Simulation summary

amorphous InGaO_x (In/Ga = 1/1), In atom (neighbours O at 2.04, 2.05 and 2.11 Å; nearest metal Ga at 3.02 Å; 1.97 Å from the defect) at an O vacancy holding one H (charge 0; as H on metal; the missing O was bonded to 3 Ga; nearest metals Ga at 1.8 Å, In at 2.0 Å, Ga at 2.7 Å, Ga at 3.3 Å and Ga at 3.4 Å)
functional: LAK on r2SCAN geometries
remark: not checked against measurements; a learned potential made the glass; the isotropic part lacks core polarization; this form is never the stable one in HSE06
isotropic part of the ¹¹⁵In hyperfine tensor: 734 MHz
¹¹⁵In HFCC (smallest-magnitude principal component): 657 MHz
A_mid(¹¹⁵In) (hyperfine principal value of intermediate magnitude): 667 MHz
principal ¹¹⁵In hyperfine coupling constant of greatest magnitude: 880 MHz

amorphous InZnO_x (In/Zn = 1/1), O atom (bonded to 1 In and 3 Zn; 3.87 Å from the defect) at interstitial H (charge -1; as a hydroxyl; nearest metals In at 2.6 Å, In at 2.6 Å, Zn at 2.7 Å, In at 2.7 Å and Zn at 2.7 Å)
functional: DFT (r2SCAN)
remark: such values missed their lab check; a learned potential made the glass; the structure isn't a minimum in HSE06; it may ionize in a larger cell; metals trap two of the electrons, and in HSE06 such forms are almost never as stable as charge +1; includes a lasting rearrangement of the glass
C_Q(¹⁷O): -2.12 MHz
EFG tensor asymmetry: 0.61

magnesium oxide in Fm-3m, nearest-neighbor V(O)–V(O) pair, charge +1, spin 1/2, about D2h symmetry, nucleus: Mg with 5 O at 2.05 to 2.10 Å, 3.09 Å from the atom with the most spin, mean of 4 alike
functional: hybrid DFT (HSE06)
²⁵Mg quadrupolar coupling constant C_Q: 4.64 MHz
asymmetry parameter of the electric-field-gradient (EFG) tensor: 0.01
local spin population from Voronoi analysis: 0.074 electrons
site-projected net spin of s character (PAW sphere): 0.003 electrons
integrated p spin density inside the atomic PAW sphere: 0.005 electrons
integrated d spin density inside the atomic PAW sphere: 0.002 electrons

InGaZnO4 (amorphous), Ga atom (bonded to 5 O; 3.99 Å from the defect) at an O vacancy holding one H (charge -1; as H on metal; the missing O was bonded to 1 Ga and 2 Zn; nearest metals Ga at 1.7 Å, Zn at 1.9 Å, Zn at 2.1 Å, Ga at 3.2 Å and Ga at 3.6 Å)
functional: LAK on r2SCAN geometries
remark: such values missed their lab check; a learned potential made the glass; it may ionize in a larger cell; metals trap two of the electrons, and in HSE06 such forms are almost never as stable as charge +1
nuclear quadrupole coupling constant C_Q of ⁷¹Ga: 22.6 MHz

one W atom on free-standing graphene with a divacancy whose 4 rim atoms are replaced by N
functional: rev-vdW-DF2 on r2SCAN+rVV10 geometries
remark: not checked against measurements; leaving the opening costs more
cross-layer diffusion barrier starting at the landing site: 0.56 eV

amorphous HfO2 with 6.7 OH per nm², H2O adsorbed on a full inhibitor layer of (diethylamino)trimethylsilane (bound by SiMe3(NEt2) + H* → SiC3H9* + C4H11N; 2.5 per nm²), 1.19 nm² cell
functional: HSE06-D3(BJ)//r2SCAN+rVV10
remark: r2SCAN+rVV10 missed its lab check on layers' densities and losses; one patch of a glass that a learned potential made
adsorption energy for molecular (undissociated) adsorption, negative if favourable: -0.78 eV

wurtzite aluminum nitride, Mo(Al), q = +1, S = 2/2, without phonon–carrier scattering, orientational average
functional: r2SCAN + T-matrix and Boltzmann transport
remark: this method missed its lab check on dopants that give free carriers; the defect's scattering is probably a little low; leaves out scattering by the defect's spin or reorientation
κ_L at 300 K with 1 × 10¹⁷ defects/cm³: 343 W m⁻¹ K⁻¹
300 K lattice thermal conductivity at a defect density of 1E18 cm-3: 329 W m⁻¹ K⁻¹
phononic thermal conductivity at 300 K with 1 × 10¹⁹ defects per cubic centimetre: 263 W m⁻¹ K⁻¹
lattice contribution to the thermal conductivity at 300 K with 1 × 10²⁰ defects per cm³: 134 W m⁻¹ K⁻¹
κ_L at 300 K with 1 × 10²¹ defects/cm³: 41.5 W m⁻¹ K⁻¹

vacuum-separated Hf0.5Zr0.5O2 (-101) slab containing 8 cation layers and constructed from the monoclinic structure (space group P21/c), alternating Hf and Zr planes, -3% biaxial strain, clean surfaces
functional: PBEsol on r2SCAN+rVV10 geometries
remark: not checked against measurements
specific surface energy (mean of both faces, relative to the equally strained crystal): 1.38 J m-2
ΔE vs. unstrained bulk m-phase (P21/c): 408.4 meV per cation
bulk energy change from the unstrained monoclinic (P21/c) phase to the parent crystal at the slab's strain: 53.8 meV per cation
absolute difference in E_vac between the top and bottom surfaces: 0.00 eV

dried a-SiO2 slab with a free OH coverage of 1.4 nm⁻² and strained Si exposed at the surface, Al atom (in C2H6Al; bonded to 2 C, and to 2 O of the surface) of reacted AlMe3 (split into C2H6Al (on O) and CH3 (on Si)), surface coverage 0.69 nm⁻²
functional: r2SCAN+rVV10
remark: one small patch, and a learned potential made the glass; the surface is metastable, as it has a lower form; other products may be lower
shortest Al-C bond distance: 1.93 angstrom
longest Al-C bond distance: 1.95 angstrom
shortest Al–O bond length to the surface: 1.73 angstrom
length of the longest bond from aluminum to surface oxygen: 2.11 angstrom
height above the topmost non-hydrogen atom of the adsorbate-free surface: -0.6 angstrom

gas-phase reaction SbH2(NH2) → SbH + NH3
functional: transition-state theory on CCSD(T)//PBE0-D3(BJ)
remark: not checked against measurements; the products need a change of spin
log10 of the HPL rate constant k∞ in s⁻¹ at 200 °C: -7.5
log10 of the HPL rate constant k∞ in s⁻¹ at 300 °C: -3.9
log10 of the HPL rate constant k∞ in s⁻¹ at 400 °C: -1.3

Ni_3 cluster on the clean Ti-terminated TiN(111) surface, most stable structure located, not reacted with the substrate
functional: RPBE
remark: the same calculation in r2SCAN+rVV10 missed its lab check; the program warned about an electronic state; the slab's magnetism may be an artefact
island binding energy per atom with respect to well-separated adatoms (> 0 if bound): 0.16 eV
reaction energy for cluster(N) → cluster(N−1) + isolated adatom, all adsorbed: 0.34 eV
formation energy per atom relative to the bulk metal: -0.18 eV
average energy per atom needed to remove all atoms of the cluster from the surface to vacuum as free atoms: 4.31 eV

gas-phase ion-pair formation e⁻ + C6H5Br → C6H4Br⁺ (SMILES Brc1[c]cccc1) + H⁻ + e⁻, parent molecule: bromobenzene
functional: ωB97M-V//ωB97X-D3(BJ)
remark: not checked against measurements
thermochemical reaction threshold ΔE(0 K): 12.54 eV

the gas-phase dissociation Mo(NtBu)2(OH)2 → Mo(NtBu)(OH)2 + NtBu
functional: r2SCAN-D4//ωB97X-D3(BJ)
remark: not checked against measurements; a ground state's spin is unsure
bond strength (BDE, 0 K): 4.75 eV

gaseous SiMe3Cl, name: chlorotrimethylsilane
functional: binary-encounter-Bethe (BEB) theory on Hartree-Fock orbitals with an ωB97M-V threshold
remark: not checked against measurements
Maxwellian-averaged ionization rate coefficient at an electron temperature of 2 eV: 2.6e-16 m³/s
Maxwellian-averaged ionization rate coefficient at an electron temperature of 3 eV: 2.4e-15 m³/s
Maxwellian-averaged ionization rate coefficient at an electron temperature of 5 eV: 1.8e-14 m³/s
Maxwellian-averaged ionization rate coefficient at an electron temperature of 10 eV: 1e-13 m³/s

trivalent germanium center back-bonded to three silicon atoms near the SiO2/Si0.75Ge0.25(001) interface (relaxed Si0.75Ge0.25), 0.5 Å into the Si0.75Ge0.25 from interface 2, total charge +1, reaction: Ge-H + H in a bond of the channel → bare Ge + H2
functional: HISS + transition-state theory with a kT/h prefactor
remark: one path at one site in one model; the reactants have a lower arrangement; the same calculation in HSE06 missed its lab check
log₁₀ of the forward reaction rate (s⁻¹) including zero-point energy at 125 °C: 0.7
log₁₀ of the forward reaction rate (s⁻¹) including zero-point energy at 400 °C: 5.9

gas-phase dissociative ionization e⁻ + ZnEt(OEt) → ZnEt⁺ + OEt + 2 e⁻
functional: PBE0-D3(BJ)//ωB97X-D3(BJ)
remark: not checked against measurements; a structure keeps a stray imaginary mode
thermochemical reaction threshold ΔE(0 K): 10.42 eV

hydrogen-terminated silicon (110) with one Si-H bond per top-layer atom, etch step (*Si)(*SiH)2SiCl + HCl(g) → (*SiH)2SiCl2 + *SiH (HCl breaking the Si-Si back bond), 1.25 nm² slab model
functional: transition-state theory on HSE06-D3(BJ)//r2SCAN+rVV10 with a CCSD(T) cluster correction
remark: r2SCAN+rVV10 missed its lab check on barriers
log10 reaction rate (s⁻¹ per free site, from gas, 1 Torr, 25 °C): -36.1
log10 reaction rate (s⁻¹ per free site, from gas, 1 Torr, 250 °C): -19.1
log10 reaction rate (s⁻¹ per free site, from gas, 1 Torr, 600 °C): -9.9
log10(k/s⁻¹) for barrier crossing from the adsorbed state at 25 °C: -29.7
log10(k/s⁻¹) for barrier crossing from the adsorbed state at 250 °C: -11.7

reaction Mo(Cp)* + O* → Mo* + cyclo[CH(O)CHCHCHCH]* on Mo(111)
functional: rev-vdW-DF2
remark: this method missed its lab check; a lower path, on which other bonds change too, may exist; only an estimate, as no saddle converged
energy barrier measured from the isolated adsorbed reactants: 3.39 eV

4H-silicon carbide, substitutional vanadium on the silicon site, at a cubic (k) Si lattice site, total spin moment 1 μB in the 0 charge state and 2 μB in the -1 charge state
functional: DFT (r2SCAN)
ΔQ in the one-dimensional configuration coordinate diagram (0/-1): 0.57 amu^½ Å
ΔR_max between charge states 0 and -1: 0.06 angstrom

gaseous HfH2Cl, name: chlorodihydridohafnium
functional: binary-encounter-Bethe (BEB) theory on Hartree-Fock orbitals with an ωB97M-V threshold
remark: not checked against measurements; Hartree-Fock's electronic state may differ from DFT's
Maxwellian-averaged ionization rate coefficient at an electron temperature of 2 eV: 4.1e-16 m³/s
Maxwellian-averaged ionization rate coefficient at an electron temperature of 3 eV: 2.8e-15 m³/s
Maxwellian-averaged ionization rate coefficient at an electron temperature of 5 eV: 1.6e-14 m³/s
Maxwellian-averaged ionization rate coefficient at an electron temperature of 10 eV: 7.3e-14 m³/s

In2O3 (amorphous), In atom (bonded to 5 O at 2.08 to 2.22 Å), pristine, quenched model 4
functional: LAK on r2SCAN geometries
remark: such values missed their lab check, which had only other elements; a learned potential made the glass
indium-115 quadrupolar coupling C_Q: 184 MHz

gas-phase dissociative ionization e⁻ + AlMe(OiPr) → Al(OiPr)⁺ + CH3 + 2 e⁻
functional: r2SCAN-D4//ωB97X-D3(BJ)
remark: not checked against measurements
thermochemical reaction threshold ΔE(0 K): 9.79 eV

an isolated pair of neutral Ca and Te atoms, lowest electronic state found, the interaction energy over the bare nuclei's repulsion
functional: scalar-relativistic r2SCAN
remark: not checked against measurements
Coulomb screening factor for atoms 0.25 Å apart: 0.178
Coulomb screening factor for atoms 0.3 Å apart: 0.140
Coulomb screening factor for atoms 0.35 Å apart: 0.110
Coulomb screening factor for atoms 0.4 Å apart: 0.0883
Coulomb screening factor for atoms 0.45 Å apart: 0.0723
Coulomb screening factor for atoms 0.5 Å apart: 0.0602

NiPdGe in P4/nmm, r2SCAN structure
functional: DFT (PBEsol)
average Fermi velocity: 6.26 ×10⁵ m/s